## Fe4 cluster on Rh(111), lowest-energy structure lying parallel to the surface
DFT-PBEsol results
shortest Fe-Fe distance within the cluster: 2.40 Å
shortest distance to a surface Rh atom: 2.40 Å
net Bader charge on the cluster: 1.23 e
net Hirshfeld spin moment on the cluster: 12.4 μB
adhesion energy against the free cluster frozen in this shape (positive if bound): 11.46 eV

## monolayer WS₂ with an adsorbed Fe_2 cluster, lowest-energy 3D or upright configuration
r2SCAN+rVV10 results
shortest Fe-Fe distance within the cluster: 2.18 Å
shortest distance to a surface S atom: 2.22 Å
net Bader charge on the cluster: 0.53 e
net Hirshfeld spin moment on the cluster: 6.1 μB
adhesion energy against the free cluster frozen in this shape (positive if bound): 1.82 eV

## Fe_5 on ML 1T-PtSe₂, lowest-energy structure lying parallel to the surface
r2SCAN+rVV10 results
remark: the flat form isn't level
shortest Fe-Fe distance within the cluster: 2.32 Å
shortest distance to a surface Se atom: 2.39 Å
net Bader charge on the cluster: 1.64 e
net Hirshfeld spin moment on the cluster: 16.1 μB
adhesion energy against the free cluster frozen in this shape (positive if bound): 5.19 eV

## Fe_6 on clean ZrN(100), lowest-energy structure lying parallel to the surface
r2SCAN+rVV10 results
remark: its magnetic state differs between methods; the flat form isn't level
shortest Fe-Fe distance within the cluster: 2.34 Å
shortest distance to a surface N atom: 1.92 Å
net Bader charge on the cluster: -0.59 e
net Hirshfeld spin moment on the cluster: 18.6 μB
adhesion energy against the free cluster frozen in this shape (positive if bound): 10.13 eV

## 6-atom Fe nucleus on a substrate-free MoS₂ monolayer with one S vacancy for every 16 top S sites, lowest-energy 3D or upright configuration
r2SCAN+rVV10 results
shortest Fe-Fe distance within the cluster: 2.29 Å
shortest distance to a surface S atom: 2.25 Å
net Bader charge on the cluster: 1.87 e
net Hirshfeld spin moment on the cluster: 16.8 μB
adhesion energy against the free cluster frozen in this shape (positive if bound): 6.66 eV